When Si on Hf's site next to Y on Hf's site in HfSiO4 [I41/amd] (charge 0, spin 1/2, about Cs symmetry, nucleus: Hf with 8 O at 2.11 to 2.29 Å, 4.64 Å from the atom with the most spin) is calculated with r2SCAN on HSE06 geometries (remark: a lower, rearranged state exists), the spin density integrated over the atom's Voronoi cell is -0.001 electrons.
We ran hybrid DFT (HSE06) on the (Sb_Si–Au_Si) defect complex in Si-I (charge +1, spin 1/2, about Cs symmetry, nucleus: Si with 4 Si at 2.35 to 2.36 Å, 3.77 Å from the atom with the most spin, mean of 2 alike) (remark: the ground state is unsure) and found that its spin density integrated over the atom's Voronoi cell is 0.032 electrons, its site-projected net spin of s character (PAW sphere) is 0.002 electrons, its local p-channel spin population (PAW-sphere projection) is 0.013 electrons and its d-projected spin magnetization within the atom's PAW sphere is 0.001 electrons.
We ran r2SCAN on HSE06 geometries on Mn_Ga in cubic GaP (charge 0, spin 2, about C3v symmetry, nucleus: Ga with 4 P at 2.36 to 2.37 Å, 3.86 Å from the atom with the most spin, mean of 3 alike) and found that its spin density integrated over the atom's Voronoi cell is 0.012 electrons.
When Co_Ti in anatase TiO2 (charge +1, spin 1, about Cs symmetry, nucleus: Ti with 6 O at 1.94 to 2.00 Å, 3.01 Å from the atom with the most spin) is calculated with DD-PBE0 on HSE06 geometries (remark: a lower, rearranged state exists), the spin density integrated over the atom's Voronoi cell is 0.002 electrons.
We ran r2SCAN on HSE06 geometries on the (Cu_i–Ge_Si) defect complex in alpha-quartz SiO2 (charge +2, spin 1/2, about C1 symmetry, nucleus: O with 2 Si at 1.65 to 1.67 Å and 1 Cu at 2.24 Å, 2.24 Å from the atom with the most spin) and found that its spin density integrated over the atom's Voronoi cell is 0.044 electrons.
We ran PBEsol on HSE06 geometries on the (H_i–Al_Ti) defect complex in antiferrodistortive SrTiO3 (charge +1, spin 1/2, about C1 symmetry, nucleus: Sr with 1 H at 2.44 Å and 11 O at 2.54 to 2.87 Å, 2.85 Å from the atom with the most spin) (remark: some of the distortion may be the host's own) and found that its spin density integrated over the atom's Voronoi cell is -0.002 electrons.
When the (Zn_Sn–Nb_Sn) defect complex in rutile SnO2 (charge 0, spin 1/2, about Cs symmetry, nucleus: Sn with 6 O at 2.01 to 2.14 Å, 2.14 Å from the atom with the most spin) is calculated with PBEsol on HSE06 geometries, the spin density integrated over the atom's Voronoi cell is -0.005 electrons.
We ran DD-PBE0 on HSE06 geometries on the (N_O–N_O) defect complex in orthorhombic HfO2 [Pca2_1] (charge -1, spin 1/2, on the O site with 3 Hf at a mean 2.10 Å and the O site with 4 Hf at a mean 2.18 Å, about C1 symmetry, nucleus: Hf with 2 N at 2.10 to 2.15 Å and 5 O at 2.12 to 2.21 Å, 2.1 Å from the atom with the most spin) (remark: this charge is never the stable one; the electron may be partly the host's own) and found that its spin density integrated over the atom's Voronoi cell is -0.011 electrons.
We ran r2SCAN on HSE06 geometries on Be on Ga's site next to O on As's site in zinc-blende GaAs [F-43m] (charge -1, spin 1/2, about Cs symmetry, nucleus: As with 4 Ga at 2.46 Å, 6.21 Å from the atom with the most spin, mean of 2 alike) (remark: this charge is never the stable one) and found that its spin density integrated over the atom's Voronoi cell is 0.018 electrons.
When P on Si's site next to P on Si's site in Si2N2O [Cmc21] (charge -1, spin 1/2, about C1 symmetry, nucleus: Si with 1 O at 1.63 Å and 3 N at 1.71 to 1.74 Å, 2.98 Å from the atom with the most spin) is calculated with r2SCAN on HSE06 geometries (remark: this charge is never the stable one), the spin density integrated over the atom's Voronoi cell is 0.013 electrons.
When Os_Zr in monoclinic ZrO2 [P2_1/c] (charge +1, spin 3/2, about C1 symmetry, nucleus: Zr with 7 O at 2.04 to 2.25 Å, 3.22 Å from the atom with the most spin) is calculated with DD-PBE0 on HSE06 geometries, the spin density integrated over the atom's Voronoi cell is 0.003 electrons.
We ran r2SCAN on HSE06 geometries on the (O_i–Ga_Si) defect complex in 4H-SiC (4H polytype, charge 0, spin 1/2, on the quasi-cubic site of Si, about Cs symmetry, nucleus: C with 4 Si at 1.86 to 1.90 Å, 2.83 Å from the atom with the most spin, mean of 2 alike) and found that its spin density integrated over the atom's Voronoi cell is 0.037 electrons.